alpha-Ta2C (P-3m1), (10-10) surface, 10.7 Å film; rev-vdW-DF2; mean density of states in a window of roughly ±0.2 eV centred on EF: 0.682 states/eV per atom
ZrGe (Pnma), (100) surface, 3.5 Å film; DFT (PBE); mean density of states in a window of roughly ±0.2 eV centred on EF: 0.838 states/eV per atom
PtNiSi2(110) (Pmc21, orthorhombic), thickness t = 8.8 Å; DFT (PBE); mean density of states in a window of roughly ±0.2 eV centred on EF: 0.365 states/eV per atom
hcp Tc (P63/mmc), (10-10) surface, 11.8 Å film; DFT (PBEsol); mean density of states in a window of roughly ±0.2 eV centred on EF: 0.964 states/eV per atom
ZrPtSi2 (Pmn21, orthorhombic); DFT (r2SCAN); mean density of states in a window of roughly ±0.2 eV centred on EF: 0.262 states/eV per atom
BaZrTe6 (Amm2, orthorhombic), two-dimensional structure, 1L; DFT (LDA); mean density of states in a window of roughly ±0.2 eV centred on EF: 0.419 states/eV per atom
PtPdSi2 (Pmn21, orthorhombic); DFT (LDA); mean density of states in a window of roughly ±0.2 eV centred on EF: 0.227 states/eV per atom
GeBiTe2 (R-3m, rhombohedral); DFT (PBEsol); mean density of states in a window of roughly ±0.2 eV centred on EF: 0.482 states/eV per atom; ⟨vF⟩: 9.844 10⁵ m/s
ZrPtSe2Te2 (Pm, monoclinic), two-dimensional structure, 2-layer; PBE+D3(BJ); mean density of states in a window of roughly ±0.2 eV centred on EF: 0.166 states/eV per atom
PtAl, (110) film, about 13 Å thick, with Ga for the outermost Al; DFT (PBEsol); mean density of states in a window of roughly ±0.2 eV centred on EF: 0.378 states/eV per atom
LiAg, (110) film, about 11 Å thick, with Zn for the outermost Li; PW91; mean density of states in a window of roughly ±0.2 eV centred on EF: 0.354 states/eV per atom
manganese monoselenide, thin (001)-oriented layer, ~10 Å thick; DFT (PBEsol); mean density of states in a window of roughly ±0.2 eV centred on EF: 0.755 states/eV per atom; electron spin polarization in an energy window around EF: -22.09 %; highest spin magnetic moment among all atomic sites: 3.843 μB
Ta4WC5(010) (Immm, orthorhombic), thickness t = 4.4 Å; DFT (PBE); mean density of states in a window of roughly ±0.2 eV centred on EF: 0.418 states/eV per atom
CaAl2PbSi (P3m1, trigonal); DFT (PBE); mean density of states in a window of roughly ±0.2 eV centred on EF: 0.251 states/eV per atom
FeCoSi4(11-20) (R-3m, rhombohedral), thickness t = 3.8 Å; DFT (PBEsol) (remark: doubtful); mean density of states in a window of roughly ±0.2 eV centred on EF: 0.778 states/eV per atom
α-scandium; DFT (PBE); mean density of states in a window of roughly ±0.2 eV centred on EF: 1.920 states/eV per atom; ⟨vF⟩: 2.427 10⁵ m/s
MnSb, (11-20) film, about 8 Å thick, with Ti for the outermost Mn; DFT (r2SCAN); mean density of states in a window of roughly ±0.2 eV centred on EF: 0.564 states/eV per atom; electron spin polarization in an energy window around EF: 54.93 %; highest spin magnetic moment among all atomic sites: 3.433 μB
WC-type NbN (P-6m2), (11-20) surface, 7.4 Å film; DFT (PBE); mean density of states in a window of roughly ±0.2 eV centred on EF: 0.578 states/eV per atom
NbWO4, (100) film, about 11 Å thick ({110} on the underlying tetragonal axes); DFT (r2SCAN); mean density of states in a window of roughly ±0.2 eV centred on EF: 0.476 states/eV per atom
hcp Au (P63/mmc), (0001) surface, 4.8 Å film; DFT (LDA) (remark: doubtful); mean density of states in a window of roughly ±0.2 eV centred on EF: 0.314 states/eV per atom
hcp Rh (P63/mmc), (0001) surface, 10.8 Å film; DFT (LDA); mean density of states in a window of roughly ±0.2 eV centred on EF: 1.578 states/eV per atom
WRu3 (P63/mmc); DFT (PBEsol); mean density of states in a window of roughly ±0.2 eV centred on EF: 1.019 states/eV per atom
B11 ZrAg (P4/nmm, tetragonal); DFT (PBEsol); mean density of states in a window of roughly ±0.2 eV centred on EF: 0.562 states/eV per atom; ⟨vF⟩: 4.778 10⁵ m/s
In5P3Bi2 (I-4m2, tetragonal); DFT (r2SCAN) (remark: doubtful); mean density of states in a window of roughly ±0.2 eV centred on EF: 0.018 states/eV per atom